DFT results

When interstitial Ta in monoclinic HfO2 (spin-polarized, total moment 1 μB at charge state +4 and 0 μB at charge state +3) is calculated with DD-r2SCAN (remark: the spin is unsure; an unsure charge correction; the host also self-traps holes; such values missed their lab check), the vertical emission energy for radiative capture of a hole by the defect in charge state +3 is 2.79 eV and the vertical excitation energy from the VBM to the defect level, initial charge state +4 is 4.40 eV.